DFT results

According to r2SCAN, Zn$_{4}$CdS$_{4}$Te (space group R3m) has an average electron effective mass of 0.17 m_e.

At the PBEsol level, IrSrGe$_{2}$ (space group R-3m) (+2.25% biaxial strain in the (0001) plane) shows an a-axis length of 4.266 Å, a unit-cell parameter c of 16.10 Å, a density ρ of 8.348 g/cm^3, a mean nearest-neighbour (NN) spacing of 2.713 Å, a smallest first-neighbour distance of strontium of 3.136 Å and a maximum first-shell bond length around strontium of 3.136 Å.

According to SevenNet-l3i5 (machine-learned potential), LaRhZnGe2 (space group I-4m2) has an average volume per atom of 19 A^3/atom.

At the rMS-RPBEl level, LaLuV2O8 (space group I-4m2) shows a calculated VBM–CBM gap of 3.2 eV.

According to r2SCAN, Li3H3N2 (space group Pm) has an a-axis length of 3.686 Å, a cell length b of 3.400 Å, a unit-cell parameter c of 5.173 Å, a density ρ of 1.328 g/cm^3, a mean nearest-neighbour (NN) spacing of 1.396 Å and a β (conventional cell) of 90.29 °.

At the r2SCAN level, hexagonal Co$_{3}$N shows a net magnetization of 0.9 μB per atom.

According to SevenNet-l3i5 (machine-learned potential), SnGeSiO$_{6}$ (space group P312) (-1.5% biaxial strain in the (0001) plane) (remark: without LO-TO splitting) has a highest Γ-point phonon frequency of 741 1/cm.

At the PBEsol+DMFT level, BaRhGeSi2 (space group I4mm) shows a maximum long-time d-shell magnetic moment in the paramagnetic phase of 0.031 μ_B, a highest instantaneous on-site magnetic moment of the d electrons of 1.114 μ_B and a mass enhancement m*/m of 1.024.

At the PBEsol level, AuPdRhZr (space group Pmmm) (+0.8% uniaxial strain along [010]) shows an average volume per atom of 16 A^3/atom.

At the HSE06 level, CaGaAlS4 (space group P4/nbm) shows an average volume per atom of 22 A^3/atom.

At the TPSSh level, AlSe (space group R3m) shows a calculated VBM–CBM gap of 1.8 eV.

At the r2SCAN+D3(BJ) level, Cs2AsBr5 (space group #107) shows an average ε$_{∞}$ of 3.295, a long-wavelength refractive index n$_{∞}$ averaged over polarisation directions of 1.815 and a n$_{e}$ − n$_{o}$ of -0.177.

According to r2SCAN, CaZr2Ir2 (space group I4/mmm) has a mean density of states in a window of roughly ±0.2 eV centred on E$_{F}$ of 0.703 states/eV per atom.

At the PET-OMat-S (machine-learned potential) level, Rh$_{5}$Ge$_{3}$ (space group Cmmm) shows a B$_{0}$ of 184 GPa.

According to GW (G₀W₀@r2SCAN), Be2HgSSe2 (space group Cmc21) has a calculated VBM–CBM gap of 3.2 eV.

According to PBEsol, CsTlO2 (space group R-3m) (remark: doubtful) has an average ε$_{∞}$ of 5.685 and a long-wavelength refractive index n$_{∞}$ averaged over polarisation directions of 2.384.